crystal & case & method & remark & work of separation for cleavage within the CoSi, with its interfacial layer left attached [J m-2] \\
\hline
the coincidence interface of B20 CoSi(001) with TiN(001) & matched at 4:9 surface cells, rotated by 0°, TiN strained by -2.4% and -2.4% & r2SCAN+rVV10 & not checked against measurements; an idealized interface; the interface was relaxed in a higher electronic state & 3.48 \\
coincidence interface of B20 CoSi(001) with bcc Ta(110) & matched at 6:15 surface cells, rotated by 1°, Ta strained by 2.7% and -3.2% & r²SCAN & not checked against measurements; an idealized interface; the interface was relaxed in a higher electronic state; its electronic or magnetic state is unsure & 3.12 \\
coincidence interface of B20 CoSi(001) with Ti(0001) & matched at 6:15 surface cells, rotated by 0°, Ti strained by 3.4% and -0.5% & r2SCAN+rVV10 & not checked against measurements; an idealized interface; the partner is strained, as a thick film wouldn't be; the partner has distorted; the interface was relaxed in a higher electronic state; its electronic or magnetic state is unsure & 4.03 \\